{"compound": "Mg7In", "space_group": "Fm-3m, no. 225", "system": "neutral indium vacancy defect, 64-atom host supercell", "method": "DFT (r2SCAN)", "mean outward displacement of first-shell atoms from the defect site [Å]": 0.009, "maximum atomic displacement in the host lattice [Å]": 0.016}
{"compound": "CaP4", "space_group": "P2_1/c, no. 14", "method": "DFT (PBEsol)", "remark": "doubtful: the gap is so narrow that the bands may be inverted", "average electron effective mass [m_e]": 0.72}
{"compound": "α-Sn", "space_group": "Fd-3m, no. 227", "system": "chromium on a lattice site, substitution level 1/32", "method": "DFT (r2SCAN)", "remark": "doubtful", "electron spin polarization in an energy window around EF [%]": 27.22, "net magnetic moment of the simulation cell (spin only) [Bohr magnetons]": 3.077}
{"compound": "Ta2NbMo3", "space_group": "P4/mmm", "method": "DFT (PBEsol)", "density of states within about 0.2 eV of the Fermi energy [states/eV per atom]": 0.633, "Hill shear modulus [GPa]": 92.56, "Young's modulus E in the Hill approximation [GPa]": 246.4, "c11 [GPa]": 417.3, "c12 [GPa]": 157.6, "c13 [GPa]": 156.6}
{"compound": "CaIrP", "space_group": "I41md", "system": "(100) surface, 8.3 Å film", "method": "r²SCAN+SOC", "remark": "doubtful: it includes the strain energy of another functional's geometry", "surface energy per unit area [J m⁻²]": 1.20}
{"compound": "RbLiSe", "space_group": "P4/nmm, no. 129", "system": "neutral lithium-on-selenium antisite, 24-atom cell, μi = μi(pure element)", "method": "DFT (r2SCAN)", "remark": "doubtful: it includes the strain energy of another functional's geometry", "ΔEf [eV]": 6.28}
{"compound": "CuAu5Sn4(110) slab", "space_group": "I4, no. 79", "system": "thickness t = 17.8 Å", "method": "DFT (r2SCAN)", "work function Φ [eV]": 4.39}
{"compound": "Sc6MoAs2", "space_group": "P-62m, no. 189", "method": "DFT (r2SCAN)", "density of states within about 0.4 eV of the Fermi energy [states/eV per atom]": 0.659}